HSE gives tetragonal AsO5V (space group P4/n) a calculated VBM–CBM gap of 3.81 eV.
r2SCAN, harmonic predicts that cubic Cs2Sn2Te3 (space group I213) has a lowest Γ-point optical phonon frequency (r2SCAN, negative if imaginary) of 22 cm^-1, a highest Γ-point phonon frequency without LO-TO splitting (r2SCAN) of 152 cm^-1, a softest cell-doubling zone-boundary phonon in r2SCAN (imaginary frequencies given as negative) of -4 cm^-1 and an upper limit of the r2SCAN phonon spectrum of 156 cm^-1.
HSE gives tetragonal GeK2S4Zn (space group I-42m) a calculated VBM–CBM gap of 3.77 eV.
r2SCAN+U gives monoclinic O6UW (space group P21) an enthalpy of formation of -2.75 eV per atom.
the bands' velocities (r2SCAN, with PBEsol's spin-orbit correction) predicts that Ta3NbTc4 (space group Im-3m) (spin-orbit: if heavy) has a r²SCAN intraband plasma frequency with spin-orbit coupling correction, if any of 5.32 eV.
r²SCAN gives rhombohedral CuSbSn2Te4 (space group R3m) a mean atomic volume of 30.3 A^3/atom.
r2SCAN+rVV10 gives BaSr3Zn4Sn19 (space group R3) a rigidity modulus of 17 GPa and a Young modulus of 46 GPa.
r2SCAN with the gap of HSE06, with independent particles predicts that Zr3TiO4S4 (space group R3) has a largest principal refractive index at 532 nm of 2.90.
r2SCAN+U gives triclinic CuO3Ti (space group P1) a B_0 of 198 GPa.
r2SCAN+rVV10 gives rhombohedral As2S3 (space group R3c) a net magnetization of 0.00 μ_B/atom.
r2SCAN+rVV10 predicts that the (001) surface of BaScSi (space group P4/nmm) has a surface energy γ of 0.44 J m-2.
Boltzmann equation in r2SCAN, with Al's mass set to 9 predicts that orthorhombic Al2O5Si (space group Pnnm) (temperature: 300, grain: 20, mass of: Al, mass: 9.0) has a coherence fraction κ_C/(κ_P + κ_C) at 300 K from r2SCAN BTE calculations with one element's mass modified of 5.68 %, a four-phonon scattering fraction for heat-carrying modes at 300 K from the Boltzmann transport equation with r2SCAN and an altered atomic mass for one element of 5.7 %, a mean free path Λ_50 at which the normalized cumulative κ_lat reaches 0.5 (r²SCAN BTE, one element's mass modified, T = 300 K) of 42.1 nm, an a-axis lattice thermal conductivity κ_lat at 300 K with mass substitution on one element (r2SCAN, phonon BTE) of 8.42 W m-1 K-1, a r2SCAN lattice thermal conductivity κ_lat in the b direction at 300 K from the Boltzmann transport equation with one element's mass altered of 15.55 W m-1 K-1 and a lattice thermal conductivity along the c axis at 300 K (BTE, r2SCAN, one element's mass modified) of 16.31 W m-1 K-1.